a collision-limit estimate on CCSD(T)//PBE0-D3(BJ) gives the gas-phase reaction ZrHCl3 → ZrHCl2 + Cl (remark: not checked against measurements) a log₁₀ of the upper-bound high-pressure-limit rate coefficient in s⁻¹ at 200 °C of -36.9, a log₁₀ of the upper-bound high-pressure-limit rate coefficient in s⁻¹ at 300 °C of -27.5 and a log₁₀ of the upper-bound high-pressure-limit rate coefficient in s⁻¹ at 400 °C of -20.8.

optB88-vdW//rev-vdW-DF2 predicts that CH$_{2}$N* dissociation to CH$_{2}$* + N* at the (111) surface of rhodium (remark: not checked against measurements) has a reaction energy with each species adsorbed separately of 0.10 eV.

LAK on r2SCAN geometries predicts that an O atom (bonded to 2 In and 1 Zn; 3.20 Å from the defect) at an O vacancy holding two H (charge +2; as one H on metal and a hydroxyl; the missing O was bonded to 4 In; nearest metals In at 2.0 Å, In at 2.3 Å, In at 2.4 Å, In at 2.7 Å and In at 3.6 Å) in amorphous In-Ga-Zn oxide (In:Ga:Zn = 2:1:1) (remark: such values missed their lab check; a learned potential made the glass) has a ¹⁷O quadrupolar coupling constant C_Q of 4.70 MHz.

CCSD(T)//ωB97X-D3(BJ) predicts that gaseous TeH (name: tellurium monohydride) has an adiabatic electron affinity (EA_a) of 2.00 eV.

r2SCAN+rVV10 gives the ligand transfer F* + BCl3 → Cl* + BFCl2, which hands Cl to a top Sc atom (originally bonded to 5 F) on ScF3(100) at its fivefold site (1.62 nm² cell) (remark: this method missed its lab check on barriers; a higher saddle may lie on the way; a lower path may exist; the saddle covers only part of the step) a barrier for the reverse step, starting from the adsorbed products of 0.83 eV.

ωB97M-V//ωB97X-D3(BJ) predicts that the gas-phase dissociation ZnMe(dmae)⁺ (rearranged) → Zn(dmae) + CH3⁺ (dmae: 2-dimethylaminoethoxo) (remark: not checked against measurements) has a dissociation energy at 0 K of 5.29 eV.

B3LYP-D4/C-PCM with 12 explicit outer waters predicts that aqueous-phase [Ti(C$_{5}$H$_{7}$O$_{2}$)(OH)$_{3}$(H$_{2}$O)] (octahedral, singlet, ligand bound by 2 carbonyl O; ligand, in any protonation state: acetylacetonate) has a mean bond length from Ti to the ligand's carbonyl O of 2.078 Å, an average Ti–OH bond length of 1.849 angstrom, a mean Ti–O(water) bond distance of 2.232 angstrom, a number of hydrogen bonds donated to outer-sphere water molecules of 5 and a number of H-bonds accepted by the solute from the outer waters of 5.

rev-vdW-DF2 on r2SCAN+rVV10 geometries gives AlN (amorphous) (over 5 cells of 108 atoms) (remark: a learned potential made the glass) a theoretical median Γ-point band gap including tail states of 2.27 eV.

ωB97X-D3(BJ) predicts that the transition state of the gas-phase oxidative addition Rh(C2H4)2(acac) + SiH4 → RhH(C2H4)2(SiH3)(acac) (singlet path; acac: acetylacetonate) has a Si···H separation in the bond undergoing cleavage of 1.61 angstrom, a Mayer bond order (MBO) of the Si–H bond being broken of 0.59, a forming Rh–Si bond length of 2.51 angstrom, a Mayer bond order of the forming Rh-Si bond of 0.52, a forming Rh–H bond length of 1.76 angstrom and a Mayer bond order of the forming Rh-H bond of 0.35.

DFT-PBEsol gives the Σ67 (776)[1-10] symmetric tilt grain boundary in bcc Mo (remark: not checked against measurements) a work of separation of 4.68 J m⁻².

B2GP-PLYP-D3(BJ)//ωB97X-D3(BJ) gives the gas-phase dissociation InMe2(OMe) → InMe(OMe) + CH3 (remark: not checked against measurements) a ΔE$_{diss}$(0 K) of 2.55 eV.

PBEsol ΔSCF on r2SCAN+rVV10 geometries gives a Hf atom (bonded to 4 N) of gaseous tetrakis(dimethylamido)hafnium (Hf(NMe2)4) (isolated molecule) (remark: its lab check passed, but lacked some of these elements; less sure for a transition metal in a compound) a Hf 4f7/2 BE shift from Hf with 4 bonded Cl neighbors in HfCl$_{4}$ vapor of -3.97 eV.